Computed values

* BiSbS3 [P21/m]: r2SCAN meta-GGA lowest optical phonon frequency at Γ (imaginary shown as negative) -91.76 cm^-1
* Ba2CuO2F [R-3m], -1% biaxial strain in the (0001) plane: GGA-PBEsol lowest optical phonon frequency at Γ (imaginary shown as negative) 44.19 cm^-1, average high-frequency dielectric constant 3.760, direction-averaged n(0) 1.939, optical birefringence (extraordinary minus ordinary) -0.142
* Hg4Se3Te [P3m1]: Stillinger-Weber (force field) lowest optical phonon frequency at Γ (imaginary shown as negative) 28.85 cm^-1
* Sr2SiF8 [C2/m], under uniaxial strain of +3% in the [001] direction: SevenNet-l3i5 (machine-learned potential) lowest optical phonon frequency at Γ (imaginary shown as negative) 74.34 cm^-1
* InIrBe4 [F-43m]: PET-OMAD-S (machine-learned potential) lowest optical phonon frequency at Γ (imaginary shown as negative) 163.9 cm^-1, Tr(κL)/3 at 300 K 7.956 W/mK, Tr(κL)/3 at 300 K with zero isotopic mass variance 7.973 W/mK
* CsNaPH [P3m1], at 1 GPa: PBEsol+D4 lowest optical phonon frequency at Γ (imaginary shown as negative) 103.3 cm^-1, average high-frequency dielectric constant 5.032, direction-averaged n(0) 2.243
* GaInV10 [C2/m], biaxially strained by +1% in the (100) plane: r2SCAN meta-GGA lowest optical phonon frequency at Γ (imaginary shown as negative) 71.92 cm^-1
* Pt3MgS8 [R-3m]: r²SCAN+D3(BJ) lowest optical phonon frequency at Γ (imaginary shown as negative) 74.81 cm^-1